DFT results

Task: estimate the transition-state theory on r2SCAN+rVV10 result for the reaction Si-O + HCl → Si-Cl + H-O of one molecule with one Si-O bond in BSG (Si₃₀B₈O₇₂, B:Si = 4:15) (attack on Si bonded to 4 O, cleaving one typical 1.61 Å bond to O that bridges 2 Si at 144°) (remark: not checked against measurements; the glass is a bond-switching model; rough, as the saddle's unstable mode wasn't resolved; no tunnelling or back reaction).
Answer: log₁₀ A (pre-exponential factor A in s⁻¹, with zero-point correction, 25 °C) 10.5, log10 of the rate constant in s⁻¹ from the pre-reaction complex at 400 °C -3.4, log10 of the reaction rate per bond in s⁻¹ at 400 °C, in equilibrium with the gas at 1 bar -7.0, log₁₀ A (pre-exponential factor A in s⁻¹, with zero-point correction, 400 °C) 11.0, log10 of the rate constant in s⁻¹ from the pre-reaction complex at 900 °C 3.0 and log10 of the reaction rate per bond in s⁻¹ at 900 °C, in equilibrium with the gas at 1 bar -1.6

Q: What does transition-state theory on r2SCAN+rVV10 give for the reaction P=O + H2 → P(H)-OH of one molecule with one P=O bond in borophosphosilicate glass with three B and two P to 14 Si (modelled as Si28B6P4O75) (at one 1.46 Å bond picked for a low transition state, with the attacked P bonded to O at 1.46, O at 1.55, O at 1.57 and O at 1.57 Å, and the double bond's O to 1 P) (remark: not checked against measurements; the glass is a bond-switching model; the highest of 2 saddles; rough, as the saddle's unstable mode wasn't resolved; a higher saddle may lie on the way; no tunnelling or back reaction)?
A: The log₁₀ A (pre-exponential factor A in s⁻¹, with zero-point correction, 900 °C) is 11.0.

Task: estimate the transition-state theory on r2SCAN+rVV10 result for the reaction Si-O + H2S → Si-SH + H-O of one molecule with one Si-O bond in a-SiO₂ with OH:Si = 1:6 (Si₃₆O₇₅H₆ cell) (for one 1.63 Å Si–O bond chosen for its low-energy transition state, attacked Si coordinated by 4 O, leaving O by 2 Si, Si–O–Si angle 136°) (remark: not checked against measurements; the glass is a bond-switching model; no tunnelling or back reaction).
Answer: log₁₀ A (pre-exponential factor A in s⁻¹, with zero-point correction, 900 °C) 13.0

Q: What does transition-state theory on r2SCAN+rVV10 give for the reaction Ge-Ge + HCl → Ge-Cl + H-Ge of one molecule with one Ge-Ge bond in amorphous GeSe (at one 2.47 Å bond picked as typical, with the attacked Ge bonded to 2 Se and 2 Ge, and the leaving Ge to 2 Se and 2 Ge at angles of 91°, 102° and 151° to the bond) (remark: not checked against measurements; a learned potential made the glass; the highest of 2 saddles; a higher saddle may lie on the way; no tunnelling or back reaction)?
A: The log₁₀ A (pre-exponential factor A in s⁻¹, with zero-point correction, 25 °C) is 13.1, the log10 of the rate constant in s⁻¹ from the pre-reaction complex at 400 °C is -2.1, the log10 of the reaction rate per bond in s⁻¹ at 400 °C, in equilibrium with the gas at 1 bar is -6.0, the log₁₀ A (pre-exponential factor A in s⁻¹, with zero-point correction, 400 °C) is 12.7, the log10 of the rate constant in s⁻¹ from the pre-reaction complex at 900 °C is 4.1 and the log10 of the reaction rate per bond in s⁻¹ at 900 °C, in equilibrium with the gas at 1 bar is -0.7.

Q: What does transition-state theory on r2SCAN+rVV10 give for the reaction Te-O + H2O → Te-OH + H-O of one molecule with one Te-O bond in TeO₂ glass (for one 2.13 Å Te–O bond chosen for its low-energy transition state, attacked Te coordinated by 4 O, leaving O by 2 Te, Te–O–Te angle 112°) (remark: not checked against measurements; a learned potential made the glass; other bonds change too; includes the molecule's move from another atom, where it may react more easily; a higher saddle may lie on the way; no tunnelling or back reaction)?
A: The log₁₀ A (pre-exponential factor A in s⁻¹, with zero-point correction, 25 °C) is 14.1, the log10 of the rate constant in s⁻¹ from the pre-reaction complex at 400 °C is 8.6, the log₁₀ A (pre-exponential factor A in s⁻¹, with zero-point correction, 400 °C) is 13.5, the log10 of the rate constant in s⁻¹ from the pre-reaction complex at 900 °C is 10.6 and the log₁₀ A (pre-exponential factor A in s⁻¹, with zero-point correction, 900 °C) is 13.4.

Q: What does transition-state theory on r2SCAN+rVV10 give for the reaction Ge-S + H2S → Ge-SH + H-S of one molecule with one Ge-S bond in GeS₂ glass (for one 2.14 Å Ge–S bond chosen for its low-energy transition state, attacked Ge coordinated by 3 S, leaving S by 2 Ge, Ge–S–Ge angle 100°) (remark: not checked against measurements; a learned potential made the glass; the attacked bond doesn't fully break; no tunnelling or back reaction)?
A: The log₁₀ A (pre-exponential factor A in s⁻¹, with zero-point correction, 25 °C) is 13.9, the log10 of the rate constant in s⁻¹ from the pre-reaction complex at 400 °C is 6.6, the log10 of the reaction rate per bond in s⁻¹ at 400 °C, in equilibrium with the gas at 1 bar is 6.0, the log₁₀ A (pre-exponential factor A in s⁻¹, with zero-point correction, 400 °C) is 13.2, the log10 of the rate constant in s⁻¹ from the pre-reaction complex at 900 °C is 9.2 and the log10 of the reaction rate per bond in s⁻¹ at 900 °C, in equilibrium with the gas at 1 bar is 5.6.

Q: What does transition-state theory on r2SCAN+rVV10 give for the reaction Si-O + H2 → Si-H + H-O of one molecule with one Si-O bond in Al₂SiO₅ glass (one typical bond, r(Si–O) = 1.62 Å, CN(attacked Si) = 5 O, CN(leaving O) = 1 Si + 2 Al, θ at O = 93°, 132° relative to the bond) (remark: not checked against measurements; a learned potential made the glass; other bonds change too; rough, as the saddle's unstable mode wasn't resolved; the attacked bond doesn't fully break; no tunnelling or back reaction)?
A: The log₁₀ A (pre-exponential factor A in s⁻¹, with zero-point correction, 25 °C) is 10.9, the log₁₀ A (pre-exponential factor A in s⁻¹, with zero-point correction, 400 °C) is 11.3 and the log₁₀ A (pre-exponential factor A in s⁻¹, with zero-point correction, 900 °C) is 11.2.